| Formula | Case | Theory | Remark | Calculated ΔE<sub>g</sub> on doping (host-like band edges) [eV] |
|---|---|---|---|---|
| rutile GeO<sub>2</sub> (P42/mnm) with Cl at 2.08% of the O positions and a dopant density of 1.5 × 10²¹ /cm³ | periodic array of neutral dopants, at the undoped r2SCAN lattice, no spin-orbit coupling | TASK on r2SCAN geometries | the same calculation in HSE06 missed its lab check | -0.040 |
| 2H-WS2 (P63/mmc) with F on 1% of the S sites (3.7×10²⁰ cm⁻³) | bulk layered crystal, periodic array of neutral dopants, at the undoped r2SCAN+rVV10 lattice, site symmetry m, no spin-orbit coupling | TASK on r2SCAN+rVV10 geometries | not checked against measurements; another form is close in energy, and other methods may prefer it; other states lie between the host-like edges | -0.016 |
| heavily doped BP (F-43m) with 1.56% substitution of B by Ge ([Ge] = 6.7×10²⁰ cm⁻³) | periodic array of neutral dopants, at the undoped r2SCAN lattice, no spin-orbit coupling | LAK on r2SCAN geometries | the same calculation in HSE06 missed its lab check | -0.057 |
| heavily doped InAs (F-43m) with 3.12% substitution of In by Zr ([Zr] = 5.6×10²⁰ cm⁻³) | periodic array of neutral dopants, at the undoped r2SCAN+rVV10 lattice, site symmetry 222, no spin-orbit coupling | LAK on r2SCAN geometries | the same calculation in HSE06 missed its lab check; another form is close in energy, and other methods may prefer it; dopant states pin the Fermi level, so the carrier count is an estimate | 0.173 |
| heavily doped InSb (F-43m) with 6.25% substitution of In by Zn ([Zn] = 9.0×10²⁰ cm⁻³) | periodic array of neutral dopants, at the undoped r2SCAN+rVV10 lattice, no spin-orbit coupling | TASK on r2SCAN geometries | the same calculation in HSE06 missed its lab check | 0.010 |
| Ga:CdS in the wurtzite (P6₃mc) phase at [Ga] = 1.2×10²¹ cm⁻³ (6.25% of the Cd sites) | periodic array of neutral dopants, at the undoped r2SCAN+rVV10 lattice, no spin-orbit coupling | HSE06 on r2SCAN geometries | this method missed its lab check | -0.342 |
| heavily doped AlSb (F-43m) with 3.12% substitution of Sb by Si ([Si] = 5.4×10²⁰ cm⁻³) | periodic array of neutral dopants, at the undoped r2SCAN+rVV10 lattice, no spin-orbit coupling | DFT-r2SCAN | the same calculation in HSE06 missed its lab check | -0.026 |
| magnesium-doped GaAlAs<sub>2</sub> (P-4m2) with [Mg_Ga] = 1.4×10²¹ cm⁻³ (12.5% of that sublattice) | ordered alloy, periodic array of neutral dopants, at the undoped r2SCAN lattice, no spin-orbit coupling | DFT-r2SCAN | the same calculation in HSE06 missed its lab check | 0.141 |
| Ge-doped AlAs (F-43m, 6.25% of As sites substituted, 1.4×10²¹ cm⁻³) | periodic array of neutral dopants, at the undoped r2SCAN lattice, no spin-orbit coupling | DFT-r2SCAN | the same calculation in HSE06 missed its lab check | -0.203 |
| GaAs (F-43m) with F on 3.12% of the As sites (6.9×10²⁰ cm⁻³) | periodic array of neutral dopants, at the undoped r2SCAN lattice, site symmetry mm2, no spin-orbit coupling | TASK on r2SCAN geometries | not checked against measurements; other states lie between the host-like edges | 0.162 |
| heavily doped InSb (F-43m) with 6.25% substitution of Sb by Se ([Se] = 9.0×10²⁰ cm⁻³) | periodic array of neutral dopants, at the undoped r2SCAN+rVV10 lattice, no spin-orbit coupling | TASK on r2SCAN geometries | the same calculation in HSE06 missed its lab check | -0.153 |
| GaSb (F-43m) with Si on 6.25% of the Sb sites (1.1×10²¹ cm⁻³) | periodic array of neutral dopants, at the undoped r2SCAN+rVV10 lattice, no spin-orbit coupling | HSE06 on r2SCAN geometries | this method missed its lab check | -0.031 |
| SnO<sub>2</sub>:As (P42/mnm, 2.08% of Sn sites, [As] = 5.7×10²⁰ cm⁻³) | periodic array of neutral dopants, at the undoped r2SCAN lattice, no spin-orbit coupling | TASK on r2SCAN geometries | the same calculation in HSE06 missed its lab check | -0.216 |
| β-Ga<sub>2</sub>O<sub>3</sub> (C2/m) containing Y_Ga defects at 6.3×10²⁰ cm⁻³ (1.67% of all Ga sites) | periodic array of neutral dopants, site beside 6 O, at the undoped r2SCAN lattice, no spin-orbit coupling | DFT-r2SCAN | the same calculation in HSE06 missed its lab check | 0.069 |
| Al-site-doped AlN (P63mc, [Si]/([Si]+[Al]) = 2.78%, N_Si = 1.3×10²¹ cm⁻³) | periodic array of neutral dopants, at the undoped r2SCAN lattice, site symmetry m, no spin-orbit coupling | TASK on r2SCAN geometries | not checked against measurements; another form is close in energy, and other methods may prefer it; other states lie between the host-like edges | -0.012 |
| heavily doped CdTe (F-43m) with 1.56% substitution of Te by Br ([Br] = 2.3×10²⁰ cm⁻³) | periodic array of neutral dopants, at the undoped r2SCAN+rVV10 lattice, no spin-orbit coupling | LAK on r2SCAN geometries | the same calculation in HSE06 missed its lab check | -0.043 |
| ZnTe (F-43m) with Li on 1.56% of the Zn sites (2.8×10²⁰ cm⁻³) | periodic array of neutral dopants, at the undoped r2SCAN+rVV10 lattice, no spin-orbit coupling | LAK on r2SCAN geometries | the same calculation in HSE06 missed its lab check | 0.000 |
| 2H-MoSe2 (P63/mmc) with Sn on 4.17% of the Mo sites (6.7×10²⁰ cm⁻³) | bulk layered crystal, periodic array of neutral dopants, at the undoped r2SCAN+rVV10 lattice, no spin-orbit coupling | r2SCAN on r2SCAN+rVV10 geometries | not checked against measurements | 0.097 |
| heavily doped InSb (F-43m) with 3.12% substitution of In by Al ([Al] = 4.5×10²⁰ cm⁻³) | periodic array of neutral dopants, at the undoped r2SCAN+rVV10 lattice, no spin-orbit coupling | TASK on r2SCAN geometries | the same calculation in HSE06 missed its lab check | 0.038 |
| heavily doped InSb (F-43m) with 6.25% substitution of In by Sn ([Sn] = 9.0×10²⁰ cm⁻³) | periodic array of neutral dopants, at the undoped r2SCAN+rVV10 lattice, no spin-orbit coupling | DFT-r2SCAN | the same calculation in HSE06 missed its lab check | -0.105 |
| S-doped BAs (F-43m, 3.12% of As sites substituted, 1.1×10²¹ cm⁻³) | periodic array of neutral dopants, at the undoped r2SCAN lattice, no spin-orbit coupling | HSE06 on r2SCAN geometries | this method missed its lab check | -0.030 |
| InAlP2 (P-4m2) with Sn on 3.12% of the In sites (3.4×10²⁰ cm⁻³) | ordered alloy, periodic array of neutral dopants, at the undoped r2SCAN lattice, no spin-orbit coupling | TASK on r2SCAN geometries | not checked against measurements; the band edge that is followed isn't the host's outermost in this method; its carriers are neither clearly free nor bound | -0.025 |
| anatase TiO<sub>2</sub>:H (I41/amd) with H_O on 0.781% of O sites, 4.6×10²⁰ cm⁻³ | periodic array of neutral dopants, at the undoped r2SCAN lattice, no spin-orbit coupling | TASK on r2SCAN geometries | the same calculation in HSE06 missed its lab check | 0.052 |
| heavily doped CdTe (F-43m) with 1.56% substitution of Te by P ([P] = 2.3×10²⁰ cm⁻³) | periodic array of neutral dopants, at the undoped r2SCAN+rVV10 lattice, no spin-orbit coupling | TASK on r2SCAN geometries | the same calculation in HSE06 missed its lab check | -0.024 |